According to PBEsol+DMFT, the (010) surface of NbW2 (space group Cmmm) (13.5 Å film) has a largest persistent d-electron local moment in the paramagnet of 0.070 Bohr magnetons, a largest instantaneous d-shell magnetic moment of 1.730 Bohr magnetons and a quasiparticle mass enhancement of 1.034.
At the r2SCAN+SOC level, a neutral Ba-on-Ga antisite in Ba2GaAl4Si3 (space group P-4m2) (40-atom cell) shows a mean density of states in a window of roughly ±0.4 eV centred on EF of 0.411 states/eV per atom.
According to r2SCAN meta-GGA, an isolated sheet of monoclinic Hf1 Pt3 S8 (space group #12) (2 layers) has a calculated direct band gap of 1.264 eV.
At the r2SCAN meta-GGA level, a monoclinic P1 Se3 Sr1(100) slab (space group #14) (11.5 Å film) shows an E_vac − E_VBM of 5.58 eV.
At the GGA-PBEsol level, monoclinic Ag1 Fe1 O2 (space group #15) shows a separation of the closest pair of atoms of 1.891 Å.
According to LAK, the point defect Na_Si in tetragonal Si1 Zr2 (space group #140) (25% Na) has a mean density of states in a window of roughly ±0.4 eV centred on EF of 0.614 states/eV per atom.
According to TM, a tetragonal Ag1 I2 Tl1(101) slab (space group #140) (11.1 Å film) has an EA of 3.47 eV.
According to DFT-LDA, a monoclinic Ba1 Sn2 Te3(001) slab (space group #15) (8.7 Å film) (remark: doubtful) has a surface formation energy of 0.42 J m⁻².
According to GGA-PBEsol, monoclinic Ag2 Cd1 S3 Se1 Sn1 (space group #8) has a reflectance at 589 nm of 24.81 %, a n(589 nm) of 2.738, an imaginary part of the refractive index at 589 nm of 0.771, a n(193 nm) of 2.127 and an imaginary part of the refractive index at 193 nm of 1.817.
According to DFT-LDA, the neutral point defect Cu_Zr in cubic Cu4 Zn1 Zr1 (space group #216) (24-atom cell) has a mean density of states in a window of roughly ±0.4 eV centred on EF of 0.441 states/eV per atom.
At the WC level, a tetragonal ordered Ta₀.₁₂₅Nb₀.₈₇₅(100) slab (space group #139) (11.6 Å film) (remark: doubtful: it includes the strain energy of another functional's geometry) shows a surface formation energy of 2.44 J m⁻².
According to vdW-DF, the point defect Ti_Nb (site 3 of 5) in monoclinic ordered NbAs₀.₅P₀.₅ (space group #5) (1 in 16) (remark: doubtful: it includes the strain energy of another functional's geometry) has an energy of substitution of -0.13 eV.
At the GGA-PBEsol level, a trigonal Ba2 Mn1 Se6 Ti1(10-10) slab (space group #164) (18.0 Å film) (remark: not the ground state) shows a calculated band gap of 0.00 eV.
According to GGA-PBEsol, orthorhombic Pt5 Zn3 (space group #65) has a ΔEf of -0.44 eV/atom.
According to DFT-LDA, a monoclinic Li4 O5 Se1(001) slab (space group #15) (7.8 Å film) has a calculated band gap of 2.86 eV.
According to HSE06 hybrid DFT, the (10-10) surface of CrRh5 (space group P-62m) (8.0 Å film) has a WF of 4.28 eV.
According to PET-OMAD-S (machine-learned potential), an orthorhombic Ag1 Pt1(010) slab (space group #59) (11.8 Å film) (remark: doubtful: the cells may differ in a second way, such as a distortion that only some of them made, so their differences needn't come from the stated change) has a surface formation energy of 1.16 J m⁻².
According to r2SCAN meta-GGA, NiSb2 (space group Pa-3) has a unit cell dimension a of 6.273 Å, a D_calc of 8.132 g cm⁻³, a mean nearest-neighbor separation of 2.590 Å and a separation of the closest pair of atoms of 2.590 Å. Measurements on NiSb2 (nisbite, Pnnm) find a density of 8 g/cm³ (calculated from X-ray cell).
At the r2SCAN meta-GGA level, orthorhombic CoC₄N₂H₄Cl₂ (space group #65) (remark: doubtful: the run may have ended in a false, metastable or unconverged electronic or spin state) shows a calculated band gap of 0.82 eV.
According to r2SCAN meta-GGA, the neutral point defect V_Ba (8-fold site) in rhombohedral Ba6 Ni5 O15 (space group #155) (26-atom cell, from the pure elements) (remark: doubtful) has an E_f of 7.75 eV.
According to GGA-PBEsol, tetragonal Al1 Co4 Fe3 (space group #123) has a mean density of states in a window of roughly ±0.4 eV centred on EF of 0.686 states/eV per atom, a spin polarisation near the Fermi level of -44.74 % and a max. atomic spin moment ms of 2.782 Bohr magnetons.
At the HSE06+D3 level, an isolated sheet of orthorhombic ordered InSe₀.₅S₀.₅ (space group #31) (3 layers) shows an EA of 4.37 eV.
According to r2SCAN+rVV10, Co substituting for Al in B2 NiAl (space group Pm-3m) (1 in 16) has a mean density of states in a window of roughly ±0.4 eV centred on EF of 0.460 states/eV per atom, a spin polarisation near the Fermi level of -7.16 %, a total magnetic moment per cell of 2.64 Bohr magnetons and a max. atomic spin moment ms of 2.051 Bohr magnetons.
At the HSEsol level, the point defect S_N (site 2 of 2) in monoclinic N6 Sc1 Ti5 (space group #12) (1 in 24) shows a mean density of states in a window of roughly ±0.4 eV centred on EF of 0.293 states/eV per atom.
At the r2SCAN meta-GGA level, the point defect Fe_In (site 3 of 3) in monoclinic As4 In6 N1 P1 (space group #5) (1 in 24) shows a unit cell dimension a of 5.873 Å, a b-axis length of 17.47 Å, a lattice parameter c of 5.876 Å, a mean distance between the dopant and the closest atom of 1.987 Å and a ΔV/V (per-atom volumes) of -1.127 %.
According to r2SCAN meta-GGA, the neutral point defect V_Pb (site 2 of 2) in orthorhombic Cd1 Pb4 S5 (space group #71) (30-atom cell) has a calculated width of the largest electronic gap close to EF of 1.185 eV and a calculated HOMO-LUMO energy gap ΔEHL of 0.000 eV.
At the PET-OMat-S (machine-learned potential) level, triclinic Cu4 Hg2 S4 Se1 Si2 Te3 (space group #1) shows a ΔEf of -0.25 eV/atom.
At the r2SCAN+rVV10 level, trigonal Ba1 Li2 Mn1 O8 V2 (space group #147) shows a max. atomic spin moment ms of 4.361 Bohr magnetons.
At the r2SCAN meta-GGA level, a Cu3Au-type TiPt₃(311) slab (3.5 Å film) shows a mean nearest-neighbor separation of 2.552 Å, an extent of the slab's atomic coordinates along the surface normal of 2.334 Å and a separation of the closest pair of atoms of 2.470 Å.
According to WC, an orthorhombic Ba1 Ca1 Ge1(100) slab (space group #62) (4.2 Å film) has a calculated direct band gap of 0.643 eV.
At the r2SCAN meta-GGA level, the neutral point defect V_O (next to 1 Al and 1 Zr) in trigonal Al2 O9 Sr3 Zr1 (space group #164) (45-atom cell) shows a mean outward relaxation of the nearest neighbours around the defect of 0.177 Å and a maximum host-atom displacement Δr_max of 0.230 Å.
According to r2SCAN meta-GGA, Rh2O3(II)-type Fe₂O₃ has a max. atomic spin moment ms of 4.075 Bohr magnetons. When Fe2O3 (α, corundum, R-3c) is measured, the ordered moment is 5 μB (for Fe).